With DFT-r2SCAN, we obtain for CsSb3Te2 in Cm a calculated smallest direct gap of 0.82 eV. Calculations on BiO2 in Fm-3m, No. 225 with DFT-r2SCAN yield a mass per unit volume of 9.89 g/cc, a decomposition energy ΔEd (compound minus competing phases) of 190 meV/atom, a crystal binding energy relative to isolated atoms of 3.57 eV atom⁻¹ and a DOS at the Fermi level of 0.68 per eV per atom. Calculations on Sn2I in P-3m1, No. 164 with r2SCAN+rVV10 yield a magnetic moment of 0.0 μB/atom. With r2SCAN+rVV10, we obtain for CsAu2PS4 in C2, No. 5 a calculated energy gap of 2.2 eV. With r2SCAN+rVV10, we obtain for TlGeI2Cl in Cm a magnetic moment of 0.0 μB/atom. Calculations on CsAuF3 in I4/mmm with r2SCAN+rVV10 yield an atomic volume of 20 A^3/atom. With r2SCAN, for the best-conducting or the mean polarisation, we obtain for LiMgPdGe in F-43m a lowest plasmon energy for the most conductive or the average polarisation of 2.05 eV. With r2SCAN+rVV10, we obtain for LiPb2SbTe4 in C2/m a mass per unit volume of 7.03 g/cc and a crystal binding energy relative to isolated atoms of 3.07 eV atom⁻¹. With DFT-r2SCAN, we obtain for CsTmS2 in P63/mmc, No. 194 an enthalpy of formation of -2.1 eV atom⁻¹. With a learned potential, Reuss's bound at 300 K, on a structure that the potential relaxed and DFT didn't, we obtain for NbGe2 in P6222, No. 180 a bulk modulus in the Reuss approximation at 300 K computed with a machine-learned force field of 147.6 GPa. With G0W0 from r2SCAN (with r2SCAN's spin-orbit coupling added), we obtain for Ba3Ti3O6(BO3)2 in P-62m, No. 189 a calculated G0W0+SOC direct band gap of 4.69 eV and a calculated energy difference between the lowest direct and fundamental quasiparticle gaps (G₀W₀ including spin–orbit coupling) of 0.56 eV. With r2SCAN+rVV10, we obtain for LuTaCN in P4/nmm, No. 129 a transport spin polarisation Pt (negative for minority spin) of 0.0 %, an rms Fermi velocity of 8.42 10⁵ m/s, a min. plasma freq. over all directions of 0.60 eV, a resistivity–MFP product of 19.6 10⁻¹⁶ Ω m², a ρ0λ along the optimal transport axis of 13.2 10⁻¹⁶ Ω m² and a resistivity times electron mean free path along the axis where the product is largest of 850.2 10⁻¹⁶ Ω m².